We ran scalar-relativistic r2SCAN on an isolated pair of neutral Li and N atoms (lowest electronic state found, spin-unrestricted) and found that its expectation value of S² (0.6 Å apart) is 0.00, its expectation value of S² (0.7 Å apart) is 0.00, its expectation value of S² (0.8 Å apart) is 0.00, its expectation value of S² (0.9 Å apart) is 0.00, its expectation value of S² (1 Å apart) is 0.00 and its expectation value of S² (1.1 Å apart) is 2.01.
When the etch step (*Si)2(*SiI)SiI + I(g) → (*Si)2SiI2 + *SiI• (I• breaking the Si-Si dimer bond) on mono-I-terminated Si(100)-(2×1) (one I bonded to each dimer atom) (1.18 nm² surface cell) is calculated with r2SCAN+rVV10 (remark: not checked against measurements; a ligand bridges two atoms, which the equation doesn't show; includes the strain of a crowded layer; its electronic state is in doubt; without the halogen atom's spin-orbit coupling), the reaction energy (from the separated reactants to the product) is 0.98 eV.
When TiF4 on F-terminated monoclinic HfO2(-111), 18.3 F per nm² (adsorbed without dissociation, 0.76/nm²) is calculated with rev-vdW-DF2//r2SCAN+rVV10 (remark: not checked against measurements; the surface is metastable, as it has a lower form; a bond of the surface opens), the adsorption energy (negative if bound) is -0.64 eV.
We ran PBE0-D3(BJ)//ωB97X-D3(BJ) on the gas-phase ion-pair formation e⁻ + GeH(OMe)2 → Ge(OMe)2⁺ (rearranged) + H⁻ + e⁻ (remark: not checked against measurements) and found that its thermochemical threshold energy at 0 K is 9.33 eV.